DFT results

Crystal  Symmetry  Theory  Result
YZn2  #74  DFT-r2SCAN  spectral reflectance R(λ) at 450 nm 42 %; spectral reflectance R(λ) at 550 nm 52 %; spectral reflectance R(λ) at 633 nm 56 %; spectral reflectance R(λ) at 650 nm 57 %
InCrSe3  #62  r2SCAN+rVV10  Cr quadrupolar coupling magnitude 2.42 MHz; highest nuclear quadrupole resonance frequency of chromium 1.23 MHz
Ti6Sn2P  #189  DFT-r2SCAN  orbital-resolved DOS at E_F for Ti 3d (eV⁻¹ per Ti atom) 0.90; orbital-resolved DOS at E_F for Sn 5s (eV⁻¹ per Sn atom) 0.004; orbital-resolved DOS at E_F for Sn 5p (eV⁻¹ per Sn atom) 0.11; orbital-resolved DOS at E_F for P 3p (eV⁻¹ per P atom) 0.049
Rh5Ga6  #71  DFT-r2SCAN  ε_2 at 0.5 eV excluding the intraband (Drude) term 56; ε_2 at 0.75 eV excluding the intraband (Drude) term 23; ε_2 at 1 eV excluding the intraband (Drude) term 19; ε_2 at 1.25 eV excluding the intraband (Drude) term 25; ε_2 at 1.5 eV excluding the intraband (Drude) term 24; ε_2 at 2 eV excluding the intraband (Drude) term 16